With BLYP, we obtain for PtLaAs [P-6m2] an average DOS within approximately ±0.2 eV of the Fermi level of 0.335 states/eV per atom and a mean Fermi speed of 3.329 10⁵ m/s.